First-principles data

Formula & Symmetry & System & Theory & Remark & Surface formation energy [J/m2] \\
\hline
V3C & Pnma & (010) surface, 9.8 Å film & GGA-PBEsol & - & 3.45 \\
(1 1 0) LaYAg2 surface & Fm-3m & d_slab = 10.4 Å & PET-MAD-S 1.6 (machine-learned potential) & - & 0.88 \\
(1 1 0) Ta4W3Mo4 surface & C2/m & d_slab = 8.9 Å & HSE & doubtful: it includes the strain energy of another functional's geometry & 3.34 \\
(1 1 0) Pd2Ag2Al surface & I4/mmm & d_slab = 8.2 Å & MS0 & doubtful: it includes the strain energy of another functional's geometry & 1.34 \\
Mg3Ag3Zn2 & Immm & (100) surface, 8.3 Å film & HSE & doubtful: it includes the strain energy of another functional's geometry & 0.98 \\
(11-20) Zr2Pd3NiAl2 surface & P3m1 & d_slab = 8.4 Å & HISS & doubtful: it includes the strain energy of another functional's geometry & 1.94 \\
(10-10) thallous nitrite surface & P3_121 & d_slab = 15.9 Å & MS1 & doubtful: it includes the strain energy of another functional's geometry & 0.07 \\
LaPdSi & P63/mmc & (11-20) surface, 4.2 Å film & HSE & doubtful: it includes the strain energy of another functional's geometry & 1.31 \\
(1 0 0) triiron aluminide surface & I4/mmm & d_slab = 8.0 Å & HSE & doubtful: it includes the strain energy of another functional's geometry & 1.84 \\
(1 0 0) CsNa2TaS4 surface & I-42m & d_slab = 3.6 Å & r²SCAN+SOC & doubtful: it includes the strain energy of another functional's geometry & 0.28 \\
(1 0 0) double perovskite strontium copper tungstate surface & - & d_slab = 5.4 Å & DFT-LDA & doubtful: it includes the strain energy of another functional's geometry & 1.17 \\
(0 1 0) NiGeP3 surface & Cc & d_slab = 10.6 Å & r²SCAN+rVV10 & - & 1.00 \\
SrAu6Si & R-3m & (10-10) surface, 9.7 Å film & BEEF-vdW & doubtful: it includes the strain energy of another functional's geometry & 0.51 \\
(1 0 0) Sc4CS3 surface & I4/mmm & d_slab = 7.6 Å & r²SCAN & - & 0.67 \\
(1 0 0) SrAgIn2Sn surface & I4mm & d_slab = 6.9 Å & r²SCAN & - & 0.62 \\
V3CoNi2Si3 & P3m1 & (11-20) surface, 5.6 Å film & DFT-LDA & doubtful: it includes the strain energy of another functional's geometry & 1.90 \\
(11-20) Ru3Co2Ni surface & P3m1 & d_slab = 3.9 Å & r²SCAN & - & 2.82 \\
(1 0 0) V5Pd7 surface & C2/m & d_slab = 12.2 Å & MEAM (force field) & - & 2.26 \\
(0 1 0) TiPtSi2 surface & Pmn2_1 & d_slab = 16.7 Å & r²SCAN+SOC & doubtful: it includes the strain energy of another functional's geometry & 1.61 \\
(11-20) GaAl2B2As5 surface & R3m & d_slab = 3.8 Å & rMS-RPBEl & doubtful: it includes the strain energy of another functional's geometry & 0.35 \\
(1 1 0) IrRh3 surface & Pmmm & d_slab = 4.4 Å & SevenNet-0 (machine-learned potential) & - & 1.35 \\
(0 1 0) copper sesquioxide surface & Fdd2 & d_slab = 8.9 Å & r²SCAN+D3(BJ) & - & 1.62 \\
(10-10) Ni6Ge2Si surface & P-62m & d_slab = 16.7 Å & DFT-LDA & doubtful: it includes the strain energy of another functional's geometry & 2.24 \\
Y2NiAl4Si2 & I4/mmm & (001) surface, 9.5 Å film & PET-OMat-S (machine-learned potential) & - & 0.97 \\